DFT results

crystal  symmetry  system  method  remark  result
IrCu8  I4/mmm  uniaxial [110] strain of -1.5%  PET-MAD-S 1.6 (machine-learned potential)  -  E_strained − E_unstrained 0.649 meV atom⁻¹; stress along the uniaxial loading direction (positive for tension) -1.136 GPa
NaLiSn2I6  R3  -  r2SCAN  -  incompressibility 10 GPa
InGa4P2As3  R3m  under an applied pressure of 2 GPa  HSE06  -  volume 22.4 Å3/atom
La2ZrTiGe2  Immm  -  PET-OMat-S (machine-learned potential)  -  modulus of rigidity (Hill average) 21.42 GPa; polycrystalline Young's modulus (Hill) 57.13 GPa; Poisson's ratio from the Hill-averaged bulk and shear moduli 0.334; speed of sound (longitudinal, polycrystalline) 3.681 km s⁻¹; transverse sound velocity v_t of the polycrystalline aggregate 1.838 km s⁻¹; Debye temperature from elastic constants 211.3 K
SnGeO2  P4mm  -  HSE06  -  theoretical band gap E_g 1.47 eV
SrCaNI  P-3m1  -  WC  doubtful  average electron effective mass 0.25 m0
SnGe3S2Se2  R3m  -  HSE06  -  volume 23.4 Å3/atom
Sc3In3Ga2N8  P2/m  under biaxial strain of +1.2% in the (010) plane  PET-OMat-S+D3(BJ) (machine-learned potential)  -  E_strained − E_unstrained 3.620 meV atom⁻¹; mean in-plane stress (negative in compression) 4.236 GPa
In2ZrF6  C2/m  uniaxial [100] strain of +1%  PBEsol  -  static dielectric constant 24.3
ZrTiSnS6  P3m1  uniaxial [11-20] strain of +2%  PET-OMAD-S+D3(BJ) (machine-learned potential)  -  E_strained − E_unstrained 3.038 meV atom⁻¹; stress along the uniaxial loading direction (positive for tension) 2.435 GPa
CaMg2NSb  P4/mmm  -  PBEsol  without LO-TO splitting  ω_max(Γ) 407 cm-1
Al2Sn2Se3S  Fmm2  uniaxial [010] strain of -1.5%  PET-OMat-S (machine-learned potential)  -  volume 26.2 Å3/atom